1. wurtzite AlN, pair made of germanium incorporated on the aluminum sublattice and yttrium incorporated on the aluminum sublattice, charge 0, spin 1/2, about C1 symmetry, nucleus: N with 3 Al at 1.87 to 1.91 Å and 1 Ge at 1.96 Å, 1.96 Å from the atom with the most spin: HSE06 (remark: this charge is never the stable one) principal component of A(¹⁴N) with the smallest absolute value 50.3 MHz, principal component of A(¹⁴N) with the second-largest magnitude 50.6 MHz, largest-magnitude principal component of the nitrogen-14 hyperfine interaction 64.0 MHz, core-polarization correction to the ¹⁴N Fermi-contact hyperfine coupling -3.56 MHz